Calculated properties

MgO8S2Sr in R-3, No. 148, neutral oxygen vacancy (VO) (4-fold site), 48-atom cell by hybrid DFT (HSE06) => calculated widest gap near the Fermi level 6.567 eV, calculated gap between filled and empty levels 6.567 eV
Al6GaN8Y in P-42m, No. 111, neutral nitrogen vacancy (VN) (next to 3 Al and 1 Y), 32-atom cell by hybrid DFT (HSE06) (remark: doubtful: a hybrid seldom loses a moment, so this one has probably kept a false state from its start) => calculated widest gap near the Fermi level 1.803 eV, calculated gap between filled and empty levels 0.000 eV, net spin moment of the cell 0.000 μB, largest spin moment on one atom 0.000 μB
B2MnO6Sn in R-3, No. 148, neutral tin vacancy (VSn), 40-atom cell by r2SCAN+rVV10 => calculated widest gap near the Fermi level 1.324 eV, calculated gap between filled and empty levels 0.000 eV
Al5As3GaSb3 in Pmm2, No. 25, phosphorus on the antimony site (PSb) (site 3 of 3), 1 in 6 by hybrid DFT (HSE06) => calculated widest gap near the Fermi level 1.472 eV, calculated gap between filled and empty levels 1.472 eV
Ca2IrNiO6 in C2/m by r2SCANh => calculated widest gap near the Fermi level 1.105 eV, calculated gap between filled and empty levels 1.105 eV, largest spin moment on one atom 1.784 μB
Hg3MgTe6Zn2 in P3m1, No. 156, aluminum on the mercury site (AlHg) (site 1 of 3), 1 in 9 by hybrid DFT (HSE06) => calculated widest gap near the Fermi level 0.667 eV, calculated gap between filled and empty levels 0.000 eV
Bi3S3SbTe3 in Cm, No. 8, iodine on the sulfur site (IS) (next to 3 Bi), 1 in 9 by rVV10 => calculated widest gap near the Fermi level 0.513 eV, calculated gap between filled and empty levels 0.000 eV
pseudo-hollandite Cr5S8Tl, neutral chromium vacancy (VCr) (site 3 of 3), 28-atom cell by B3LYP (remark: not the ground state; doubtful: the k-mesh, or the interpolation on it, may be too coarse) => calculated widest gap near the Fermi level 0.675 eV, calculated gap between filled and empty levels 0.183 eV
CrVO4-type O4PV, neutral phosphorus vacancy (Vac_P), 36-atom cell by hybrid DFT (HSE06) (remark: not the ground state; doubtful) => calculated widest gap near the Fermi level 1.482 eV
BaP2S8Ti in P-3, No. 147, arsenic on the phosphorus site (AsP), 1 in 6 by r2SCANh+SOC => calculated widest gap near the Fermi level 1.429 eV, calculated gap between filled and empty levels 1.429 eV
ilmenite-type CuO3V in R-3, No. 148, tantalum on the copper site (Ta_Cu), 1 in 8 by hybrid DFT (HSE06) => calculated widest gap near the Fermi level 0.696 eV, calculated gap between filled and empty levels 0.696 eV, net spin moment of the cell 4 μB, largest spin moment on one atom 1.053 μB
ZnTa2O6 in P42/mnm, Te substituting for Ta, 1 in 8 by DD-PBE0 (remark: doubtful: a missing or small moment may come from starting with too little spin, or none) => calculated widest gap near the Fermi level 2.006 eV, calculated gap between filled and empty levels 0.000 eV, net spin moment of the cell 0.000 μB, largest spin moment on one atom 0.000 μB; vs measured: undoped ZnTa2O6 (Pbcn): band gap = 4.36 eV
CaF2 in Pnma, Ga substituting for Ca, 1 in 8 by DFT (r2SCAN) (remark: doubtful) => calculated widest gap near the Fermi level 3.634 eV; vs measured: undoped CaF2 (Fm-3m): band gap = 12.1 eV (bulk)
Au2BaSe4Si in I222, No. 23, neutral barium vacancy (VBa), 32-atom cell by r2SCAN+D3(BJ)-ATM => calculated widest gap near the Fermi level 1.131 eV, calculated gap between filled and empty levels 0.000 eV
SrSn2Te3 in Pmc21 by hybrid DFT (HSE06) => calculated widest gap near the Fermi level 0.893 eV, calculated gap between filled and empty levels 0.893 eV
BeP2 in C2/c, No. 15 by r2SCAN+rVV10 => calculated widest gap near the Fermi level 1.027 eV, calculated gap between filled and empty levels 1.027 eV